| formula | space group | case | method | calculated band gap [eV] |
|---|---|---|---|---|
| Cr₂CaS₄ | P2/m, No. 10 | up-up-down spin configuration | HSE | 2.05 |